First-principles data

1. R3m InSe(0001) on Fmmm Cs2P3(111): r2SCAN+rVV10 with HSE06 band edges valence band offset of InSe with respect to Cs2P3 -1.25 eV, conduction band offset of InSe with respect to Cs2P3 -1.52 eV
2. γ-Sr2GeSe4(100)/tetragonal HfO2(100), lattice match 4: r2SCAN+rVV10 with HSE06 band edges valence band offset of Sr2GeSe4 with respect to HfO2 1.58 eV, conduction band offset of Sr2GeSe4 with respect to HfO2 -2.09 eV
3. β-BaB2O4(11-20)/cubic PbSe(111): r2SCAN+rVV10 with HSE06 band edges valence band offset of BaB2O4 with respect to PbSe -3.45 eV, conduction band offset of BaB2O4 with respect to PbSe 2.96 eV
4. tetragonal AlGaAs2(112) [zincblende (110)]/hexagonal WSe2(0001): r2SCAN+rVV10 with HSE06 band edges valence band offset of AlGaAs2 with respect to WSe2 -0.371 eV, conduction band offset of AlGaAs2 with respect to WSe2 -0.0362 eV
5. P63/mmc CuAlO2(10-10) on P-4m2 AlGaAs2(001) [zincblende (100)]: r2SCAN+rVV10 with HSE06 band edges valence band offset of CuAlO2 with respect to AlGaAs2 -1.70 eV, conduction band offset of CuAlO2 with respect to AlGaAs2 0.0503 eV
6. cubic K2Se(110)/orthorhombic FeP2(010): r2SCAN+rVV10 with HSE06 band edges valence band offset of K2Se with respect to FeP2 -0.910 eV, conduction band offset of K2Se with respect to FeP2 0.436 eV
7. orthorhombic P(010)/orthorhombic LaGaO3(100): r2SCAN+rVV10 with HSE06 band edges valence band offset of P with respect to LaGaO3 2.82 eV, conduction band offset of P with respect to LaGaO3 -2.29 eV
8. tetragonal Sr2TiO4(001)/rhombohedral KLaO2(10-14): r2SCAN+rVV10 with HSE06 band edges valence band offset of Sr2TiO4 with respect to KLaO2 0.0279 eV, conduction band offset of Sr2TiO4 with respect to KLaO2 -1.57 eV
9. Fm-3m Na2Te(111) on I-42d CuInS2(101): r2SCAN+rVV10 with HSE06 band edges valence band offset of Na2Te with respect to CuInS2 -0.0544 eV, conduction band offset of Na2Te with respect to CuInS2 1.48 eV
10. tetragonal SrO2(001)/cubic C(100): r2SCAN+rVV10 with HSE06 band edges valence band offset of SrO2 with respect to C 0.385 eV, conduction band offset of SrO2 with respect to C -0.216 eV
11. cubic CoAl2O4(100)/chalcopyrite MgGeAs2(001): r2SCAN+rVV10 with HSE06 band edges valence band offset of CoAl2O4 with respect to MgGeAs2 -2.54 eV, conduction band offset of CoAl2O4 with respect to MgGeAs2 1.04 eV
12. F-43m InSb(110) on P4/nmm LaOF(100): r2SCAN+rVV10 with HSE06 band edges valence band offset of InSb with respect to LaOF 2.62 eV, conduction band offset of InSb with respect to LaOF -3.69 eV
13. rhombohedral CaCN2(01-12)/orthorhombic Ag2BaSnS4(100): r2SCAN+rVV10 with HSE06 band edges valence band offset of CaCN2 with respect to Ag2BaSnS4 -0.670 eV, conduction band offset of CaCN2 with respect to Ag2BaSnS4 2.86 eV
14. cubic RbMnF3(100)/cubic GaAs(100): r2SCAN+rVV10 with HSE06 band edges valence band offset of RbMnF3 with respect to GaAs -1.52 eV, conduction band offset of RbMnF3 with respect to GaAs 2.66 eV
15. cubic SiGe(110)/double perovskite Ca3WO6(001), lattice match 2: r2SCAN+rVV10 with HSE06 band edges valence band offset of SiGe with respect to Ca3WO6 3.84 eV, conduction band offset of SiGe with respect to Ca3WO6 0.224 eV
16. γ-Sr2GeSe4(010)/tetragonal GeO2(100): r2SCAN+rVV10 with HSE06 band edges valence band offset of Sr2GeSe4 with respect to GeO2 3.21 eV, conduction band offset of Sr2GeSe4 with respect to GeO2 2.09 eV